Q: What does r2SCAN + SOC give for electrons in BaCuAs in P-6m2 (remark: The undoped crystal's own electrons and holes change the coefficient by 10 μV/K or more up to 10¹⁹ per cm³ at 300 K, up to 10²⁰ at 600 K and up to 10²¹ at 900 K, and the second set's often at heavier doping and lower temperature too. Those values, of which some even have their sign reversed, hang on the gap, and on giving electrons and holes the same relaxation time. r2SCAN usually makes a gap too narrow. HSE06 gives these bands a gap of 0.55 eV)?
A: The 300 K Seebeck coefficient when doped to 1e+18 carriers per cubic centimeter is 129 μV/K, the 300 K Seebeck coefficient when doped to 1e+19 carriers per cubic centimeter is -308 μV/K, the 300 K Seebeck coefficient when doped to 1e+20 carriers per cubic centimeter is -359 μV/K and the 300 K Seebeck coefficient when doped to 1e+21 carriers per cubic centimeter is -170 μV/K.

Task: estimate the DFT-HSE06 result for Cs2WS4 in Pnma, No. 62.
Answer: electronic contribution to the dielectric constant 3.71, index of refraction (n) 1.93, n_max − n_min 0.035, reflectance R (hν < E_g) 0.100 and electronic polarizability 26.2 Å³ per formula unit

Q: What does r2SCAN+rVV10 give for Ca4Te2SeS in P2/m (at 600 K)?
A: The percentage ratio of third-order to harmonic forces under classical thermal sampling is 26, the percent of heat-carrying phonon scattering due to four-phonon processes is 13 and the percent of lattice heat conduction due to interband phonon tunneling is 7.

Q: What does DFT-r2SCAN give for PdIr2F9 in P321, No. 150 (remark: without LO-TO splitting)?
A: The highest phonon wavenumber at q = 0 (without LO–TO splitting) is 594 1/cm.

Task: estimate the DFT-r2SCAN result for Bi3AlO6 in Cmc2_1, No. 36.
Answer: largest electronic linear electro-optic coefficient r^el 0.84 pm/V

Q: What does HSE06 + SOC give for hole-type charge carriers in ordered Hg0.25Cd0.75Te in P-4m2, No. 115?
A: The maximum power factor divided by relaxation time at 300 K is 5.3 ×10¹⁰ W/(m K² s), the maximum power factor divided by relaxation time at 600 K is 14 ×10¹⁰ W/(m K² s) and the maximum power factor divided by relaxation time at 900 K is 23 ×10¹⁰ W/(m K² s).

Q: What does HSE06 + SOC give for electrons as charge carriers in AuF in P2_1/m, No. 11?
A: The 900 K Seebeck coefficient when doped to 1e+18 carriers per cubic centimeter is 107 μV/K, the 900 K Seebeck coefficient when doped to 1e+19 carriers per cubic centimeter is 89 μV/K, the 900 K Seebeck coefficient when doped to 1e+20 carriers per cubic centimeter is -123 μV/K and the 900 K Seebeck coefficient when doped to 1e+21 carriers per cubic centimeter is -184 μV/K.

Q: What does r2SCAN + SOC give for electrons as charge carriers in SrAl2O4 in P2_1, No. 4?
A: The 300 K Seebeck coefficient when doped to 1e+18 carriers per cubic centimeter is -387 μV/K, the 300 K Seebeck coefficient when doped to 1e+19 carriers per cubic centimeter is -197 μV/K and the 300 K Seebeck coefficient when doped to 1e+20 carriers per cubic centimeter is -60 μV/K.

Q: What does DFT-r2SCAN give for CaIr2P2 in P3_221, No. 154 (remark: signs depend on the cell's orientation)?
A: The piezoelectric charge coefficient d11 is 14.8 pC/N and the piezoelectric charge coefficient d14 is -11.6 pC/N.

Task: estimate the r2SCAN + SOC result for electrons as charge carriers in HoAgTe2 in P-42_1m, No. 113 (remark: The undoped crystal's own electrons and holes change the coefficient by 10 μV/K or more up to 10¹⁸ per cm³ at 900 K, and the second set's often at heavier doping and lower temperature too. Those values hang on the gap, and on giving electrons and holes the same relaxation time. r2SCAN usually makes a gap too narrow. In the DFT code and without spin-orbit coupling, HSE06 gives these bands a gap of 1.42 eV).
Answer: peak relaxation-time-normalized power factor at 300 K with S at least 100 μV K⁻¹ in absolute value 8.5 ×10¹⁰ W/(m K² s) and peak relaxation-time-normalized power factor at 600 K with S at least 100 μV K⁻¹ in absolute value 33 ×10¹⁰ W/(m K² s)

Task: estimate the r2SCAN+U result for BiFe(BO3)2 in R-3, No. 148 (at T = 300 K).
Answer: Λ_median of heat-carrying phonons 23 nm, v_median of heat-carrying phonons 2.8 km s⁻¹ and κ-weighted median phonon relaxation time 7.9 ps

Q: What does r2SCAN + SOC give for AgCuZnSiTe4 in I-4, No. 82 (remark: The undoped crystal's own electrons and holes change the coefficient by 10 μV/K or more up to 10¹⁹ per cm³ at 600 K and up to 10¹⁹ at 900 K, and the second set's often at heavier doping and lower temperature too. Those values, of which some even have their sign reversed, hang on the gap, and on giving electrons and holes the same relaxation time. r2SCAN usually makes a gap too narrow. HSE06 gives these bands a gap of 0.79 eV)?
A: The equilibrium electron-hole pair density of the undoped crystal at 300 K is 7.8e+15 per cm³, the equilibrium electron-hole pair density of the undoped crystal at 600 K is 8.1e+17 per cm³ and the equilibrium electron-hole pair density of the undoped crystal at 900 K is 5.6e+18 per cm³.

Task: estimate the DFT-r2SCAN result for AgCuF6 in P312, No. 149.
Answer: Ag-projected mean phonon frequency 198 1/cm, Cu-projected mean phonon frequency 279 1/cm and F-projected mean phonon frequency 300 1/cm

Task: estimate the r2SCAN + SOC result for Cu2C3S3 in P-1, No. 2 (remark: The undoped crystal's own electrons and holes change the coefficient by 10 μV/K or more up to 10²¹ per cm³ at 300 K, up to 10²¹ at 600 K and up to 10²¹ at 900 K, and the second set's often at heavier doping and lower temperature too. Those values, of which some even have their sign reversed, hang on the overlap, and on giving electrons and holes the same relaxation time. r2SCAN can close a real gap. HSE06 gives these bands no gap).
Answer: intrinsic Seebeck coefficient along the least conductive principal axis at 300 K 36 μV/K, intrinsic Seebeck coefficient along the least conductive principal axis at 600 K 67 μV/K and intrinsic Seebeck coefficient along the least conductive principal axis at 900 K 90 μV/K

Q: What does HSE06 + SOC give for electrons as charge carriers in LiAlCl4 in P2_1/c, No. 14?
A: The maximum power factor divided by relaxation time at 300 K is 2.8 ×10¹⁰ W/(m K² s), the maximum power factor divided by relaxation time at 600 K is 7.9 ×10¹⁰ W/(m K² s) and the maximum power factor divided by relaxation time at 900 K is 13 ×10¹⁰ W/(m K² s).

Q: What does HSE06 + SOC give for electrons as charge carriers in CuBeGaSe3 in Cm, No. 8?
A: The maximum power factor divided by relaxation time at 300 K is 5.4 ×10¹⁰ W/(m K² s), the maximum power factor divided by relaxation time at 600 K is 18 ×10¹⁰ W/(m K² s) and the maximum power factor divided by relaxation time at 900 K is 36 ×10¹⁰ W/(m K² s).